{"formula": "La4Ir2S", "sg": "C2/m", "xc": "r²SCAN", "5d-projected local density of states at the Fermi level per eV per lanthanum atom": 0.65, "4f-projected local density of states at the Fermi level per eV per lanthanum atom": 0.055, "5d-projected local density of states at the Fermi level per eV per iridium atom": 0.10, "3p-projected local density of states at the Fermi level per eV per sulfur atom": 0.069}
{"formula": "La2PtCuZn4", "sg": "Amm2", "xc": "r²SCAN", "5d-projected local density of states at the Fermi level per eV per lanthanum atom": 0.72, "4f-projected local density of states at the Fermi level per eV per lanthanum atom": 0.11, "5d-projected local density of states at the Fermi level per eV per platinum atom": 0.13, "3d-projected local density of states at the Fermi level per eV per copper atom": 0.046, "3d-projected local density of states at the Fermi level per eV per zinc atom": 0.008}
{"formula": "WNi6Ir", "sg": "Fmmm", "xc": "r²SCAN", "5d-projected local density of states at the Fermi level per eV per tungsten atom": 0.47, "3d-projected local density of states at the Fermi level per eV per nickel atom": 0.84, "5d-projected local density of states at the Fermi level per eV per iridium atom": 1.03}
{"formula": "CuIn2Se4", "sg": "I-4", "xc": "r²SCAN+rVV10", "3d-projected local density of states at the Fermi level per eV per copper atom": 1.19, "5s-projected local density of states at the Fermi level per eV per indium atom": 0.013, "5p-projected local density of states at the Fermi level per eV per indium atom": 0.062, "4p-projected local density of states at the Fermi level per eV per selenium atom": 0.81}
{"formula": "ScTaPd14", "sg": "P4/mmm", "xc": "r²SCAN", "3d-projected local density of states at the Fermi level per eV per scandium atom": 0.35, "5d-projected local density of states at the Fermi level per eV per tantalum atom": 0.66, "4d-projected local density of states at the Fermi level per eV per palladium atom": 0.78}
{"formula": "Ba7Al4Bi9", "sg": "Pmmn", "xc": "r²SCAN+rVV10", "5d-projected local density of states at the Fermi level per eV per barium atom": 0.006, "3p-projected local density of states at the Fermi level per eV per aluminum atom": 0.021, "6s-projected local density of states at the Fermi level per eV per bismuth atom": 0.004, "6p-projected local density of states at the Fermi level per eV per bismuth atom": 0.042}
{"formula": "Zn5Ga4", "sg": "I4/mmm", "xc": "r²SCAN", "3d-projected local density of states at the Fermi level per eV per zinc atom": 0.009, "4s-projected local density of states at the Fermi level per eV per gallium atom": 0.14, "4p-projected local density of states at the Fermi level per eV per gallium atom": 0.34}
{"formula": "La4CoN", "sg": "C2/m", "xc": "r²SCAN+rVV10", "5d-projected local density of states at the Fermi level per eV per lanthanum atom": 0.73, "4f-projected local density of states at the Fermi level per eV per lanthanum atom": 0.074, "3d-projected local density of states at the Fermi level per eV per cobalt atom": 0.37, "2p-projected local density of states at the Fermi level per eV per nitrogen atom": 0.098}
{"formula": "Sr3MgPt3", "sg": "Cmcm", "xc": "r²SCAN", "4d-projected local density of states at the Fermi level per eV per strontium atom": 0.38, "5d-projected local density of states at the Fermi level per eV per platinum atom": 0.18}
{"formula": "Zr2TiV", "sg": "Fm-3m", "xc": "r²SCAN", "4d-projected local density of states at the Fermi level per eV per zirconium atom": 0.46, "3d-projected local density of states at the Fermi level per eV per titanium atom": 0.79, "3d-projected local density of states at the Fermi level per eV per vanadium atom": 0.32}
{"formula": "NbCuSi", "sg": "Pnma", "xc": "r²SCAN", "4d-projected local density of states at the Fermi level per eV per niobium atom": 0.24, "3d-projected local density of states at the Fermi level per eV per copper atom": 0.034, "3p-projected local density of states at the Fermi level per eV per silicon atom": 0.040}
{"formula": "Ti4Fe5Zn", "sg": "P4/mmm", "xc": "r²SCAN", "3d-projected local density of states at the Fermi level per eV per titanium atom": 0.36, "3d-projected local density of states at the Fermi level per eV per iron atom": 0.50, "3d-projected local density of states at the Fermi level per eV per zinc atom": 0.012}
{"formula": "ZrIrIn", "sg": "P-62m", "xc": "r²SCAN", "4d-projected local density of states at the Fermi level per eV per zirconium atom": 0.32, "5d-projected local density of states at the Fermi level per eV per iridium atom": 0.25, "5s-projected local density of states at the Fermi level per eV per indium atom": 0.012, "5p-projected local density of states at the Fermi level per eV per indium atom": 0.24}
{"formula": "Y2PdSn", "sg": "P21/m", "xc": "r²SCAN", "4d-projected local density of states at the Fermi level per eV per yttrium atom": 0.29, "4d-projected local density of states at the Fermi level per eV per palladium atom": 0.076, "5s-projected local density of states at the Fermi level per eV per tin atom": 0.006, "5p-projected local density of states at the Fermi level per eV per tin atom": 0.19}
{"formula": "Sc4AsTeSe2", "sg": "P2/m", "xc": "r²SCAN", "3d-projected local density of states at the Fermi level per eV per scandium atom": 0.89, "4s-projected local density of states at the Fermi level per eV per arsenic atom": 0.004, "4p-projected local density of states at the Fermi level per eV per arsenic atom": 0.051, "5s-projected local density of states at the Fermi level per eV per tellurium atom": 0.003, "5p-projected local density of states at the Fermi level per eV per tellurium atom": 0.074, "4p-projected local density of states at the Fermi level per eV per selenium atom": 0.053}
{"formula": "Sm4Co3Ga16", "sg": "P4/mmm", "xc": "r²SCAN", "5d-projected local density of states at the Fermi level per eV per samarium atom": 0.18, "3d-projected local density of states at the Fermi level per eV per cobalt atom": 0.33, "4s-projected local density of states at the Fermi level per eV per gallium atom": 0.019, "4p-projected local density of states at the Fermi level per eV per gallium atom": 0.11}